DFT results

[SOGGA] Cr₂Co₃Ir₃ (Fmmm) (remark: doubtful): density of states within about 0.2 eV of the Fermi level = 1.000 states/eV per atom, spin polarisation near the Fermi level = 24.98 %, largest spin moment on one atom = 1.513 μB
[r2SCAN] diindium selenide (Fmm2): density of states within about 0.2 eV of the Fermi level = 0.255 states/eV per atom, mean Fermi velocity = 7.016 10⁵ m/s